1. tungsten hemicarbide (space group P-31m, #162), O interstitial defect (O$_{\mathrm{i}}$), H$_2$O and H$_2$ partial pressures of 1 bar each, compound formation neglected: PBEsol on rescaled r2SCAN geometries (remark: not checked against measurements) log10 of the oxygen solubility (atoms per host atom) at 100 °C -31.6, log10 of the oxygen solubility (atoms per host atom) at 400 °C -18.6, log10 of the oxygen solubility (atoms per host atom) at 800 °C -12.4
2. nickel monosilicide (space group Pnma, #62), O interstitial defect (O$_{\mathrm{i}}$), P_O$_2$ = 1 bar, solid solution only, compounds not considered: r2SCAN+rVV10 on rescaled r2SCAN geometries (remark: not checked against measurements) log10 of the oxygen solubility (atoms per host atom) at 100 °C -4.4, log10 of the oxygen solubility (atoms per host atom) at 400 °C -4.5, log10 of the oxygen solubility (atoms per host atom) at 800 °C -4.5
3. molybdenum hemicarbide (space group Pbcn, #60), O interstitial defect (O$_{\mathrm{i}}$), P_O$_2$ = 1 bar, solid solution only, compounds not considered: DFT-r2SCAN (remark: not checked against measurements; the lowest interstitial has a host atom off its site, which may take a high barrier to reach; in the undisturbed crystal it would dissolve less, bind to vacancies more strongly and perhaps move faster; beyond the dilute limit, so only a formal value) log10 of the oxygen solubility (atoms per host atom) at 100 °C 0.7, log10 of the oxygen solubility (atoms per host atom) at 400 °C -1.8
4. tungsten mononitride (space group Pm-3m, #221), O interstitial defect (O$_{\mathrm{i}}$), O on the N site with the host atom pushed off it, p(O$_2$) = 1 bar, assuming no compound formation: DFT-r2SCAN (remark: not checked against measurements; the lowest interstitial has a host atom off its site, which may take a high barrier to reach; in the undisturbed crystal it would dissolve less, bind to vacancies much more strongly and perhaps move faster; beyond the dilute limit, so only a formal value) log10 of the oxygen solubility (atoms per host atom) at 100 °C 24.3, log10 of the oxygen solubility (atoms per host atom) at 400 °C 11.5, log10 of the oxygen solubility (atoms per host atom) at 800 °C 5.7
5. tantalum diboride (space group P6/mmm, #191), O interstitial defect (O$_{\mathrm{i}}$), H$_2$O and H$_2$ partial pressures of 1 bar each, compound formation neglected: PBEsol on rescaled r2SCAN geometries (remark: not checked against measurements; the real crystal is probably full of vacancies, unlike this ideal one) log10 of the oxygen solubility (atoms per host atom) at 100 °C -58.4, log10 of the oxygen solubility (atoms per host atom) at 400 °C -33.4, log10 of the oxygen solubility (atoms per host atom) at 800 °C -21.6
6. Ta2C (space group P-3m1), interstitial O, under 1 bar of O2, if no compound forms: RPBE on rescaled r2SCAN geometries (remark: not checked against measurements; beyond the dilute limit, so only a formal value) log10 of the oxygen solubility (atoms per host atom) at 100 °C 16.3, log10 of the oxygen solubility (atoms per host atom) at 400 °C 6.8, log10 of the oxygen solubility (atoms per host atom) at 800 °C 2.4
7. Ta5N6 (space group P63/mcm), interstitial O, under 1 bar each of H2O and H2, if no compound forms: DFT-r2SCAN (remark: not checked against measurements; the real crystal is probably full of vacancies, unlike this ideal one) log10 of the oxygen solubility (atoms per host atom) at 100 °C -43.1, log10 of the oxygen solubility (atoms per host atom) at 400 °C -25.0, log10 of the oxygen solubility (atoms per host atom) at 800 °C -16.5
8. vanadium disilicide (space group P6$_2$22, #180), O interstitial defect (O$_{\mathrm{i}}$), H$_2$O and H$_2$ partial pressures of 1 bar each, compound formation neglected: RPBE on rescaled r2SCAN geometries (remark: not checked against measurements) log10 of the oxygen solubility (atoms per host atom) at 100 °C -39.7, log10 of the oxygen solubility (atoms per host atom) at 400 °C -22.9, log10 of the oxygen solubility (atoms per host atom) at 800 °C -14.9
9. TiTaN$_2$ (space group I4$_1$/amd, #141), O interstitial defect (O$_{\mathrm{i}}$), P_O$_2$ = 1 bar, solid solution only, compounds not considered: r2SCAN+rVV10 on rescaled r2SCAN geometries (remark: not checked against measurements; the real crystal is probably full of vacancies, unlike this ideal one) log10 of the oxygen solubility (atoms per host atom) at 100 °C -15.0, log10 of the oxygen solubility (atoms per host atom) at 400 °C -10.6, log10 of the oxygen solubility (atoms per host atom) at 800 °C -8.5
10. Ta$_4$N$_5$ (space group I4/m, #87), O interstitial defect (O$_{\mathrm{i}}$), P_O$_2$ = 1 bar, solid solution only, compounds not considered: RPBE on rescaled r2SCAN geometries (remark: not checked against measurements) log10 of the oxygen solubility (atoms per host atom) at 100 °C -22.8, log10 of the oxygen solubility (atoms per host atom) at 400 °C -14.9, log10 of the oxygen solubility (atoms per host atom) at 800 °C -11.2